First-principles data

ωB97M-V without VV10//ωB97X-D3(BJ) predicts that gaseous BHFCl (name: chlorofluoroborane) (remark: not checked against measurements) has a mean static electronic polarizability of 4.42 Å³.

HSE06-D3(BJ)//r²SCAN+rVV10 with a ωB97M-V cluster correction predicts that the etch step (*O)3SiF + HBr(g) → (*O)2SiBrF + *OH (HBr breaking the Si-O back bond) on amorphous SiO₂ with a surface OH density of 4.1 nm⁻² (site: Si, initial bonds: F 1.56 Å, O 1.61 Å, O 1.62 Å, O 1.63 Å, bond broken: 1.63 Å, cell area: 1.45 nm²) (remark: r2SCAN+rVV10 missed its lab check on barriers; one patch of a glass that a learned potential made; one site of one small amorphous model; the surface is metastable, as it has a lower form) has an activation barrier (from the adsorbed state) of 1.33 eV, a transition-state energy (relative to the separated reactants) of 0.77 eV and a reverse barrier of 1.60 eV.

RPBE-D3//r²SCAN+rVV10 gives SiH3(NMe2) adsorbed on amorphous InGaZnO4 with 6.9 OH per nm² (0.86 intact molecules per nm²) (remark: not checked against measurements; partly dissociated, with a bond stretched by over 18%; one small patch, and a learned potential made the glass; the surface is metastable, as it has a lower form) an adsorption energy (negative if bound) of -1.02 eV.

harmonic transition-state theory on RPBE//rev-vdW-DF2 predicts that the reaction AlFI* → AlF* + I* on Al-terminated γ-TiAl(110) has a log10 of the forward rate constant in s⁻¹ (200 °C) of 9.9, a log10 of the forward rate constant in s⁻¹ (300 °C) of 10.5, a log10 of the forward rate constant in s⁻¹ (400 °C) of 10.8 and a log10 of the backward rate constant in s⁻¹ (300 °C, per site at unit coverages) of 11.8.

HSE06+rVV10 on r²SCAN+rVV10 geometries predicts that isolated Co atom on free-standing monolayer octahedral (1T) PtSe₂ with one Pt site vacant (remark: the same calculation in r2SCAN+rVV10 missed its lab check; a much deeper state that heals the lattice may be missing; a lower state that displaces an atom of the sheet isn't counted) has a binding energy (at its deepest site, against the free atom, positive if bound) of 4.26 eV and an energy relative to an adatom on the pristine sheet (at its deepest site) of -2.60 eV.

DFT (PBEsol) predicts that the band of the C-H stretch of CH3 bonded to N (the highest in wavenumber of 3 such; one mode per cell) at the reacting site after the step Hf(NEtMe)4 → Hf(NEtMe)3* + NEtMe* on bare β-Si3N4(0001) (1.5 nm² cell) (remark: such values missed their lab check in r2SCAN+rVV10; the product may have lower forms) has a harmonic wavenumber of 3007 cm-1.

HSE06 hybrid DFT gives a C(O)-v(O) pair in monoclinic hafnium dioxide (charge -1, spin 1/2, on the O site with 4 Hf at a mean 2.20 Å and the O site with 3 Hf at a mean 2.08 Å, about C1 symmetry, nucleus: Hf with 6 O at 2.09 to 2.29 Å and 1 C at 2.17 Å, 6.12 Å from the atom with the most spin) (remark: hardly checked against measurements for such a metal; the orbital term is left out, and may be large; the isotropic part lacks core polarization) a principal ¹⁷⁷Hf hyperfine value (smallest in size) of 26.5 MHz, a principal ¹⁷⁷Hf hyperfine value (middle in size) of 27.3 MHz and a principal ¹⁷⁷Hf hyperfine value (largest in size) of 30.9 MHz.

B2GP-PLYP-D3(BJ)//ωB97X-D3(BJ) gives the gas-phase DEA reaction TiF₄(C₂H₄) + e⁻ → TiF₃(C₂H₄) + F⁻ (remark: not checked against measurements) a thermochemical threshold energy at 0 K of 2.02 eV.

rev-vdW-DF2 predicts that the reaction Ru(C6H6)(chd)* → Ru(chd)* + C6H6* on Ru(10-15) (chd: 1,3-cyclohexadiene) (remark: this method puts whole depositions too far uphill) has a reaction energy (each species adsorbed separately) of -1.95 eV.

r2SCAN meta-GGA gives a Ga atom (with a share of the trapped electrons; neighbours O at 1.87, 1.92 and 2.12 Å; nearest metal In at 2.72 Å; 1.56 Å from the defect) at an O vacancy holding one H (charge -1; as H on metal; the missing O was bonded to 3 In and 1 Ga; nearest metals Ga at 1.6 Å, In at 2.2 Å, In at 2.4 Å, In at 2.5 Å and Ga at 3.4 Å) in a-In–Ga–Zn–O with cation ratio In:Ga:Zn = 2:1:2 (remark: such values missed their lab check; a learned potential made the glass; it may ionize in a larger cell; metals trap two of the electrons, and in HSE06 such forms are almost never as stable as charge +1; includes a lasting rearrangement of the glass) a quadrupole coupling C_Q of ⁷¹Ga of 28.5 MHz and a field-gradient asymmetry η of 0.81.

r²SCAN ΔSCF on HSE06 geometries predicts that an N atom (bonded to 1 H at 1.01 Å and 2 Si at 1.73 to 1.75 Å; bonded to the added H; 0.7 Å into the 4H-SiC from the interface) at a Si vacancy with added 4 H (charge 0; 1.9 Å into the 4H-SiC from the interface) in a stack of (11-20) 4H-SiC with a nitrided SiO₂ dielectric (remark: atoms' shifts narrowly missed their lab check; one small model of the interface) has a core-level N 1s binding energy (from the valence band maximum of 4H-SiC, calibrated to one measured line) of 396.96 eV.

ωB97M-V//r²SCAN+rVV10 gives the reaction O-H* + AlMe2(OiPr) → O-AlMe2* + iPrOH (AlMe2(OiPr) = isopropoxodimethylaluminium) at a full inhibitor layer of (dimethylamino)trimethylsilane (bound by SiMe3(NMe2) + H* → SiC3H9* + C2H7N; 2.7 per nm²) on amorphous Al₂O₃ with 7.2 OH/nm² (1.11 nm² supercell) (remark: not checked against measurements; one patch of a glass that a learned potential made; the slab has a lower form) a reaction energy (from the separated reactants to the adsorbed products) of -1.47 eV and a reaction energy (from the separated reactants to the separated products) of -0.41 eV.

CCSD(T)//ωB97X-D3(BJ) gives the gas-phase DEA reaction MoHCl + e⁻ → MoH + Cl⁻ (remark: not checked against measurements) a thermochemical threshold energy at 0 K of 0.33 eV.

r²SCAN+rVV10 gives the reaction HfCl4 → HfCl3* + Cl* at a full inhibitor layer of acetylacetone (enol) (bound by Hacac → C5H7O2* + ½ H2; 2.7 per nm²), less one molecule per cell, on bare copper(111) (1.48 nm² supercell) (remark: not checked against measurements) a transition-state energy (relative to the separated reactants) of -1.34 eV, a shift of the transition-state energy by the inhibitor (inhibited less uninhibited surface, each at its best site) of -0.23 eV and a reaction energy (from the separated reactants to the adsorbed products) of -1.47 eV.

ωB97M-V/SMD//B3LYP-D4 predicts that the aqueous cleavage of the Si-Cl bond of Si(OSiH3)3-Cl (a cluster model of SiO2 with leftover Cl) by F⁻ (3 further explicit waters, etchant at 1 mol/L, associative path) (remark: this method missed its lab check; rough, as its top isn't a saddle) has a Gibbs energy barrier at 25 °C (largest rise from the reactants or any minimum reached first) of 43.4 kJ/mol and a log10 of the Eyring rate per bond in s⁻¹ (25 °C, 1 mol/L of etchant) of 5.2.

rev-vdW-DF2 gives the reaction BF3* → BF2* + F* on Ir(211) (remark: not checked against measurements) a reaction energy (each species adsorbed separately) of 0.08 eV.